Simulation summary

Formula, Space group, Functional, Remark, Result
copper chromium zirconium sulfide (CuCrZrS4), Imma, r2SCAN meta-GGA, -, maximum local magnetic moment 2.76 μB; magnetization 0.00 T; ferromagnetic stabilization energy relative to the lowest competing magnetic order -14 meV per magnetic atom
titanium oxide (Ti13O22), Cmce, r2SCAN meta-GGA, -, maximum local magnetic moment 0.24 μB; magnetization 0.00 T; magnitude of the spin polarisation of the Fermi-level density of states 0.00 %; ferromagnetic stabilization energy relative to the lowest competing magnetic order -9 meV per magnetic atom
Mn-Ni-Al compound MnNi4Al3, R-3m, r2SCAN meta-GGA, the magnetic order is undecided, maximum local magnetic moment 3.63 μB; magnetization 0.00 T; magnitude of the spin polarisation of the Fermi-level density of states 0.00 %; ferromagnetic stabilization energy relative to the lowest competing magnetic order -6 meV per magnetic atom
TiCrAs, P-62m, r2SCAN meta-GGA, -, maximum local magnetic moment 2.55 μB; magnetization 0.55 T; magnitude of the spin polarisation of the Fermi-level density of states 51 %; ferromagnetic stabilization energy relative to the lowest competing magnetic order 90 meV per magnetic atom
Mg-Ti-Pt compound MgTiPt2, P4/mmm, r2SCAN+rVV10, the magnetic order is undecided, maximum local magnetic moment 0.56 μB; magnetization 0.00 T; magnitude of the spin polarisation of the Fermi-level density of states 0.00 %; ferromagnetic stabilization energy relative to the lowest competing magnetic order -3 meV per magnetic atom
manganese palladium indium antimonide (Mn2Pd4InSb), R-3m, r2SCAN meta-GGA, -, maximum local magnetic moment 4.22 μB; magnetization 0.79 T; magnitude of the spin polarisation of the Fermi-level density of states 18 %; ferromagnetic stabilization energy relative to the lowest competing magnetic order 25 meV per magnetic atom
TiNb7, Im-3m, r2SCAN meta-GGA, the magnetic order is undecided, maximum local magnetic moment 0.33 μB; magnetization 0.00 T; magnitude of the spin polarisation of the Fermi-level density of states 0.00 %; ferromagnetic stabilization energy relative to the lowest competing magnetic order -2 meV per magnetic atom
magnesium mercury oxide (MgHg4O5), P3m1, r2SCAN+rVV10, the magnetic order is undecided, maximum local magnetic moment 0.06 μB; magnetization 0.00 T; magnitude of the spin polarisation of the Fermi-level density of states 34 %
Ni2In-type dicobalt germanide, -, r2SCAN meta-GGA, -, maximum local magnetic moment 1.57 μB; magnetization 0.00 T; magnitude of the spin polarisation of the Fermi-level density of states 0.00 %; ferromagnetic stabilization energy relative to the lowest competing magnetic order -40 meV per magnetic atom
Ag7CdCr8Hf8S32, Fmm2, r2SCAN meta-GGA, the magnetic order is undecided, maximum local magnetic moment 2.85 μB; magnetization 0.25 T; magnitude of the spin polarisation of the Fermi-level density of states 57 %; ferromagnetic stabilization energy relative to the lowest competing magnetic order 2 meV per magnetic atom